Simulation summary

| Compound | Symmetry | Theory | Heat of formation [eV per atom] |
|---|---|---|---|
| Hg2 Mg5 S4 Se4 Zn1 | No. 1 | PBE | -0.9 |